We ran r2SCAN+rVV10 on Ca₂Pd₃ (110) [Cmce] (4.7 Å film) and found that its surface formation energy is 1.4 J m-2. When columbite TiO₂ (110) (10.5 Å film) is calculated with r2SCAN, the surface formation energy is 1.1 J m-2. Experiment gives TiO2 (rutile, P42/mnm) a mean surface energy of 2.2 J/m² (surface enthalpy). When the (311) surface of L12 Pt3Ag [Pm-3m] (7.1 Å film) is calculated with EAM (force field), the surface formation energy is 2.1 J m-2. When BaAuO₂ (110) [C2/m] (20.6 Å film) is calculated with PBEsol, the surface formation energy is 1.0 J m-2. We ran SevenNet-0 (machine-learned potential) on Hf₆C₅O (010) [C2/m] (4.9 Å film) and found that its surface formation energy is 3.7 J m-2. When TiNi₂Si₂ (100) [P4/nmm] (5.4 Å film) is calculated with PBEsol, the surface formation energy is 2.2 J m-2. When CeRu₂P₂ (100) [I4/mmm] (6.0 Å film) is calculated with HSE06 (remark: doubtful: it includes the strain energy of another functional's geometry), the surface formation energy is 2.0 J m-2. When NaCaClBr₂ (100) [Cmcm] (6.2 Å film) is calculated with HSE06, the surface formation energy is 0.3 J m-2. When the (100) surface of Sn5SSe4 [I4/mmm] (4.2 Å film) is calculated with LDA (remark: doubtful: it includes the strain energy of another functional's geometry), the surface formation energy is 0.3 J m-2. When Pt₄CuSn (010) [C2/m] (9.4 Å film) is calculated with PBEsol, the surface formation energy is 2.1 J m-2. We ran SOGGA on the (0001) surface of Pd2CuSn4 [R-3m] (9.0 Å film) (remark: doubtful: it includes the strain energy of another functional's geometry) and found that its surface formation energy is 0.9 J m-2. We ran HSE06 on Tl₂RuCl₂Br₄ (110) [C2/m] (11.3 Å film) (remark: doubtful: it includes the strain energy of another functional's geometry) and found that its surface formation energy is 0.0 J m-2. We ran r2SCAN+D3(BJ) on the (11-20) surface of TiTaW [P3m1] (4.5 Å film) and found that its surface formation energy is 3.0 J m-2. When BaPd₈P₂ (001) [C2/m] (22.5 Å film) is calculated with r2SCAN, the surface formation energy is 1.2 J m-2. When Cs₂BaSn₂S₄ (010) [C2/m] (4.1 Å film) is calculated with LDA (remark: doubtful: it includes the strain energy of another functional's geometry), the surface formation energy is 0.3 J m-2. When Ag₄Al₃ (100) [Immm] (6.1 Å film) is calculated with PBEsol, the surface formation energy is 1.2 J m-2. When YNi₄Sb₂ (001) [P4₂/mnm] (10.0 Å film) is calculated with PET-OMat-S (machine-learned potential), the surface formation energy is 1.3 J m-2. When SnGe₂Se₂Te (110) [Cmc2₁] (17.1 Å film) is calculated with LDA (remark: doubtful: it includes the strain energy of another functional's geometry), the surface formation energy is 0.2 J m-2. When the (010) surface of YScGe2 [Pmc21] (11.1 Å film) is calculated with SOGGA (remark: doubtful: it includes the strain energy of another functional's geometry), the surface formation energy is 1.7 J m-2. When the (010) surface of CaHOF [Pmn21] (11.1 Å film) is calculated with HISS (remark: doubtful: it includes the strain energy of another functional's geometry), the surface formation energy is 0.5 J m-2. When In₅AsSb₄ (112̄0) [R3̄m] (6.3 Å film) is calculated with PET-OMAD-S (machine-learned potential), the surface formation energy is 0.5 J m-2. We ran r2SCAN+SOC on Ta₅Ru₃ (110) [P4/mmm] (11.2 Å film) (remark: doubtful: it includes the strain energy of another functional's geometry) and found that its surface formation energy is 2.5 J m-2. We ran HISS on Pb₄CdS₅ (001) [I4/m] (5.9 Å film) (remark: doubtful: it includes the strain energy of another functional's geometry) and found that its surface formation energy is 0.1 J m-2. When In₃P₂Sb (110) [Cmc2₁] (8.4 Å film) is calculated with HSE06, the surface formation energy is 0.5 J m-2. We ran PBEsol on Zr₂ZnIn (100) [I4/mmm] (10.8 Å film) and found that its surface formation energy is 1.6 J m-2. We ran PBEsol+SOC on Co₂Pt₂Ni₃ (100) [C2/m] (4.0 Å film) and found that its surface formation energy is 2.6 J m-2. We ran SevenNet-l3i5 (machine-learned potential) on Ca₅Pt₂ (001) [C2/c] (3.7 Å film) and found that its surface formation energy is 0.5 J m-2. When AgCu (112̄0) [R3̄m] (8.3 Å film) is calculated with PBEsol, the surface formation energy is 1.3 J m-2. When V₃Ag₂ (110) [I4/mmm] (4.2 Å film) is calculated with MACE-MPA-0 (machine-learned potential), the surface formation energy is 1.5 J m-2. When Sc₂PdCuAl₄ (010) [Amm2] (10.3 Å film) is calculated with rev-vdW-DF2 (remark: doubtful: it includes the strain energy of another functional's geometry), the surface formation energy is 1.7 J m-2. When CsCuSe (100) [Cmcm] (5.4 Å film) is calculated with HISS+SOC (remark: doubtful: it includes the strain energy of another functional's geometry), the surface formation energy is 0.2 J m-2. We ran PBEsol on Rb₄HfTe₄ (110) [I4̄2m] (15.7 Å film) and found that its surface formation energy is 0.2 J m-2.